Calculated properties

## Ti<sub>4</sub>InPbN<sub>2</sub> [P-6m2], (0001) biaxial strain, ε = -2.4%
LDA results
density of states N(E) averaged over approximately E<sub>F</sub> ± 0.2 eV: 0.665 states/eV per atom

## Ti2HfS4Se2 [Cm], at 4 GPa
OFR2 results
density of states N(E) averaged over approximately E<sub>F</sub> ± 0.2 eV: 0.133 states/eV per atom

## Hf<sub>4</sub>Cr<sub>2</sub>IrRh [P4/mmm]
PBEsol+SOC results
density of states N(E) averaged over approximately E<sub>F</sub> ± 0.2 eV: 0.761 states/eV per atom
largest atomic spin magnetic moment: 1.027 Bohr magnetons
maximum absolute site-resolved orbital moment m<sub>orb</sub>: 0.042 Bohr magnetons

## BaFeGeO<sub>6</sub> [P312], lattice parameters set to BaRuGeO<sub>6</sub> values
PBEsol results
density of states N(E) averaged over approximately E<sub>F</sub> ± 0.2 eV: 0.587 states/eV per atom
DOS spin polarization near E<sub>F</sub>: 62.67 %
largest atomic spin magnetic moment: 1.777 Bohr magnetons

## Nb2Ru7 [C2/m]
PBEsol results
remark: doubtful: it relaxed to a cell whose proportions differ from the given one's by over 8%
density of states N(E) averaged over approximately E<sub>F</sub> ± 0.2 eV: 1.221 states/eV per atom

## Cr<sub>3</sub>B<sub>4</sub> [Immm], -0.8% [001] uniaxial strain
r2SCAN results
density of states N(E) averaged over approximately E<sub>F</sub> ± 0.2 eV: 0.611 states/eV per atom
strain-induced change in total energy: 0.986 meV atom⁻¹
uniaxial normal stress (compression negative): -4.716 GPa

## Ca<sub>6</sub>Sc<sub>2</sub>O [Fm-3m]
r2SCAN results
density of states N(E) averaged over approximately E<sub>F</sub> ± 0.2 eV: 1.417 states/eV per atom
G<sub>VRH</sub>: 10.36 GPa
VRH-averaged elastic modulus E: 27.85 GPa
elastic stiffness c11: 34.09 GPa
elastic stiffness c12: 27.61 GPa
elastic stiffness c44: 21.37 GPa

## Mg<sub>2</sub>La<sub>2</sub>Sb<sub>2</sub>As [I4/mmm]
HSE06 results
density of states N(E) averaged over approximately E<sub>F</sub> ± 0.2 eV: 0.315 states/eV per atom
G<sub>VRH</sub>: 34.28 GPa
VRH-averaged elastic modulus E: 84.99 GPa
elastic stiffness c11: 118.7 GPa
elastic stiffness c12: 30.34 GPa
elastic stiffness c13: 20.36 GPa

## Hf<sub>2</sub>CrN [P6<sub>3</sub>/mmc]
AM05 results
remark: not the ground state
density of states N(E) averaged over approximately E<sub>F</sub> ± 0.2 eV: 0.676 states/eV per atom
DOS spin polarization near E<sub>F</sub>: 10.88 %
largest atomic spin magnetic moment: 2.406 Bohr magnetons

## Ta<sub>3</sub>Os [Pm-3n], -1.5% [110] uniaxial strain
HSE06 results
density of states N(E) averaged over approximately E<sub>F</sub> ± 0.2 eV: 0.449 states/eV per atom

## As<sub>4</sub>Te<sub>3</sub> [R-3m]
TASK results
density of states N(E) averaged over approximately E<sub>F</sub> ± 0.2 eV: 0.058 states/eV per atom

## Ti<sub>2</sub>Cu<sub>3</sub> [Cmcm], under +4.5% shear between [001] and [100]
mBEEF results
density of states N(E) averaged over approximately E<sub>F</sub> ± 0.2 eV: 0.559 states/eV per atom
DOS spin polarization near E<sub>F</sub>: 18.74 %
largest atomic spin magnetic moment: 0.601 Bohr magnetons

## CsCl-type CoSi [Pm-3m], -1% uniaxial strain along [111]
PBEsol+SOC results
density of states N(E) averaged over approximately E<sub>F</sub> ± 0.2 eV: 0.900 states/eV per atom
largest atomic spin magnetic moment: 0.467 Bohr magnetons
maximum absolute site-resolved orbital moment m<sub>orb</sub>: 0.012 Bohr magnetons

## Zr<sub>2</sub>Sn [I4/mcm]
revTPSS results
density of states N(E) averaged over approximately E<sub>F</sub> ± 0.2 eV: 0.520 states/eV per atom

## Pb2ZnNSb [P21/m]
r2SCAN results
remark: doubtful
density of states N(E) averaged over approximately E<sub>F</sub> ± 0.2 eV: 0.305 states/eV per atom

## cubic Laves phase PuPt<sub>2</sub>
r2SCAN results
density of states N(E) averaged over approximately E<sub>F</sub> ± 0.2 eV: 1.651 states/eV per atom
DOS spin polarization near E<sub>F</sub>: 68.42 %
largest atomic spin magnetic moment: 5.145 Bohr magnetons

## Hf<sub>2</sub>ZrVN<sub>4</sub> [Pmmm], pressure: 3 GPa
LDA results
density of states N(E) averaged over approximately E<sub>F</sub> ± 0.2 eV: 0.511 states/eV per atom
largest atomic spin magnetic moment: 0.000 Bohr magnetons

## GaSb [P2/m]
mBEEF results
density of states N(E) averaged over approximately E<sub>F</sub> ± 0.2 eV: 0.433 states/eV per atom
mean Fermi velocity ⟨v<sub>F</sub>⟩: 12.12 10⁵ m/s

## RuPt [P4/mmm], under +1.12% shear between [001] and [100]
r2SCAN results
density of states N(E) averaged over approximately E<sub>F</sub> ± 0.2 eV: 1.331 states/eV per atom
mean Fermi velocity ⟨v<sub>F</sub>⟩: 4.877 10⁵ m/s
strain-induced change in total energy: 1.240 meV atom⁻¹
shear stress: 2.403 GPa

## Zn3Ge [P63/mmc], on the lattice of Cu3Ge
r2SCAN results
density of states N(E) averaged over approximately E<sub>F</sub> ± 0.2 eV: 0.316 states/eV per atom

## Mg<sub>2</sub>Pt<sub>2</sub>ZnIn [P-4m2], pressure: 4 GPa
LDA results
density of states N(E) averaged over approximately E<sub>F</sub> ± 0.2 eV: 0.400 states/eV per atom

## Rh [Fm-3m], +2% strain along the [110] axis, no transverse cell relaxation
LDA (VWN) results
density of states N(E) averaged over approximately E<sub>F</sub> ± 0.2 eV: 1.376 states/eV per atom
mean Fermi velocity ⟨v<sub>F</sub>⟩: 5.869 10⁵ m/s

## Sn<sub>2</sub>Te<sub>2</sub>Se [Cmc2<sub>1</sub>]
vdW-DF2 results
density of states N(E) averaged over approximately E<sub>F</sub> ± 0.2 eV: 0.543 states/eV per atom

## NbWMoS<sub>6</sub> [P3m1], +1.5% [11-20] uniaxial strain
r²SCAN+D3(BJ) results
density of states N(E) averaged over approximately E<sub>F</sub> ± 0.2 eV: 0.294 states/eV per atom
strain-induced change in total energy: 2.498 meV atom⁻¹
uniaxial normal stress (compression negative): 2.857 GPa

## InScPt<sub>2</sub>Ga<sub>2</sub> [P-3m1], pressure: 2.5 GPa
WC results
density of states N(E) averaged over approximately E<sub>F</sub> ± 0.2 eV: 0.447 states/eV per atom

## TiAg<sub>6</sub>Al [Pmm2]
vdW-DF-C09 results
density of states N(E) averaged over approximately E<sub>F</sub> ± 0.2 eV: 0.497 states/eV per atom
DOS spin polarization near E<sub>F</sub>: 9.54 %
largest atomic spin magnetic moment: 0.369 Bohr magnetons

## ordered PuSe<sub>0.25</sub>S<sub>0.75</sub> [Pm-3m], (001) biaxial strain, ε = +2.4%
HSE06 results
density of states N(E) averaged over approximately E<sub>F</sub> ± 0.2 eV: 0.360 states/eV per atom
DOS spin polarization near E<sub>F</sub>: 59.62 %
largest atomic spin magnetic moment: 5.155 Bohr magnetons

## TaPt2 [Immm]
rSCAN results
density of states N(E) averaged over approximately E<sub>F</sub> ± 0.2 eV: 0.506 states/eV per atom
mean Fermi velocity ⟨v<sub>F</sub>⟩: 6.254 10⁵ m/s

## ZrTiSe<sub>3</sub>Te [Cm], (100) biaxial strain, ε = -2%
TM results
density of states N(E) averaged over approximately E<sub>F</sub> ± 0.2 eV: 0.234 states/eV per atom

## FeNi<sub>4</sub>Zn<sub>3</sub> [P4/mmm]
PBEsol+SOC results
density of states N(E) averaged over approximately E<sub>F</sub> ± 0.2 eV: 0.537 states/eV per atom
largest atomic spin magnetic moment: 2.564 Bohr magnetons
maximum absolute site-resolved orbital moment m<sub>orb</sub>: 0.062 Bohr magnetons

## W<sub>2</sub>MoPt [R-3m]
PBEsol results
density of states N(E) averaged over approximately E<sub>F</sub> ± 0.2 eV: 0.864 states/eV per atom
mean Fermi velocity ⟨v<sub>F</sub>⟩: 4.182 10⁵ m/s

## MoReIrGe [F-43m], lattice parameters set to MoMnIrGe values
PBEsol+SOC results
density of states N(E) averaged over approximately E<sub>F</sub> ± 0.2 eV: 1.003 states/eV per atom